r²SCAN+rVV10 run on vitreous GeSe, reaction Ge-Se + HF → Ge-F + H-Se of one molecule with one Ge-Se bond, one typical site, bond length 2.37 Å, attacked Ge bound to 2 Se and 2 Ge, leaving Se bound to 2 Ge with a bond angle of 107° (remark: a learned potential made the glass; other bonds change too) finished: change in zero-point energy on forming the prereaction complex from the gas-phase molecule and the empty glass = 0.04 eV
r²SCAN+rVV10 run on amorphous SnO2, reaction Sn-O + CH3OH → Sn-OCH3 + H-O of one molecule with one Sn-O bond, at one 2.09 Å bond picked for a low product, with the attacked Sn bonded to 6 O, and the leaving O to 3 Sn at angles of 106° and 124° to the bond (remark: a learned potential made the glass; other bonds change too) finished: change in zero-point energy on forming the prereaction complex from the gas-phase molecule and the empty glass = 0.10 eV, zero-point energy correction to the reaction energy (relative to the free gas and the empty glass) = 0.09 eV
r²SCAN+rVV10 run on vitreous HfSiO4, reaction Hf-O + CH3OH → Hf-OCH3 + H-O of one molecule with one Hf-O bond, at one representative 2.11 Å Hf–O bond, attacked Hf coordinated by 6 O, leaving O by 1 Si and 2 Hf at 92° and 135° to that bond (remark: a learned potential made the glass) finished: change in zero-point energy on forming the prereaction complex from the gas-phase molecule and the empty glass = 0.17 eV
r²SCAN+rVV10 run on vitreous Zn2SiO4, reaction Zn-O + CH3OH → Zn-OCH3 + H-O of one molecule with one Zn-O bond, at one 1.94 Å bond chosen for a low-lying TS, where the attacked Zn has 4 O neighbors and the leaving O has 1 Si and 2 Zn, at 91° and 164° to the bond (remark: a learned potential made the glass; other bonds change too; counted from a lower form of the glass) finished: change in zero-point energy on forming the prereaction complex from the gas-phase molecule and the empty glass = 0.11 eV